Crystal & Space group & Case & Functional & Remark & Result \\
\hline
gas-phase transition state en route from MoOCl$_{3}$ and N$_{2}$H$_{4}$ to the addition product Mo(NH$_{2}$NH)(OH)Cl$_{3}$ & - & doublet path & ωB97X-D3(BJ) & - & bond-breaking H···N distance 1.25 angstrom; Mayer bond index of the breaking H···N bond 0.46; Mo···N separation in the nascent bond 2.16 angstrom; BO_Mayer(Mo–N) of the forming bond 1.18; H···O separation in the nascent bond 1.26 angstrom; BO_Mayer(H–O) of the forming bond 0.45 \\
CH$_{3}$I* → CH$_{3}$* + I* on the Al-terminated NiAl(100) surface & - & - & rev-vdW-DF2 & this method missed its lab check & E$_{TS}$ − E$_{IS}$, with the adsorbed reactant as initial state 0.27 eV; TS energy vs. gas-phase reactant -0.47 eV \\
Al$_{7}$BN$_{8}$ & No. 8 & Co dopant on a B site, an ordered alloy & DD-RSH-CAM & a charge may not be stable; the carriers may be the host's own; this method missed its lab check & lowest charge state that is stable -2 e \\
intermediate of the gas-phase ligand exchange Cu(hfac)(cod) + AlH3 → CuH(cod) + AlH2(hfac) & - & singlet, with both the old and the new bonds; cod: 1,5-cyclooctadiene, hfac: hexafluoroacetylacetonate & ωB97X-D3(BJ) & - & ΔS(298 K, 1 bar) relative to separated reactants -155.1 J/(mol K); r(Cu–Al) for the extra bond linking the two reactants 2.67 angstrom; Mayer bond order (MBO) of the additional Cu–Al bond linking the reactants 0.29; net Hirshfeld charge on the first reactant moiety 0.24 e \\
reaction of ZrCl$_{2}$F$_{2}$ with HF to form ZrClF$_{3}$ and HCl in the gas phase & - & - & PW6B95-D3(BJ)//ωB97X-D3(BJ) & the same calculation in ωB97M-V missed its lab check on activation energies & enthalpy of the singlet transition state relative to the separated reactants at 298 K -3.8 kJ mol⁻¹ \\
SiIOC(CH$_{3}$)(CHC(CH$_{3}$)(O))(a) → SiOC(CH$_{3}$)(CHC(CH$_{3}$)(O))(a) + I(a) over ScSi(010) (Sc/Si-terminated, axes c < a < b) & - & - & rev-vdW-DF2 & this method missed its lab check & E$_{TS}$ − E$_{IS}$, with the adsorbed reactant as initial state 0.06 eV \\
α-cristobalite SiO2(101) with 4.9 single silanols per nm² & - & etch step (*NH)3SiF + HF(g) + NH3(g) → (*NH)2SiF2 + *NH2 + NH3(g) (HF breaking the Si-N back bond, with NH3 as the proton's relay; NH in place of three of the site's O neighbours), 1.63 nm² cell & ωB97M-V//r2SCAN+rVV10 & not checked against measurements & ΔE$_{r}$ from isolated reactants to desorbed products -0.52 eV; best-site net reaction energy including product desorption, relative to the separated reactants -0.67 eV; reaction energy to the adsorbed products, referenced to the separated reactants, excluding desorption -1.06 eV; desorption energy (E$_{des}$) of the gas-phase product 0.54 eV \\
monoclinic ZrO2 & P21/c & interstitial N, net spin 1 μB at charge +4 and 0 μB at charge +3, in a metastable form at charge +4 & DD-r2SCAN + one-dimensional multiphonon theory with HSE06 coupling & one charge is never the lowest (negative U); the host also self-traps holes; from an extrapolated curve; the repulsion is overstated; such values missed their lab check badly, and real capture can be far faster & σ$_{p}$(T = 300 K) for direct multiphonon capture of a hole at a defect of charge +3 3.6e-22 cm² \\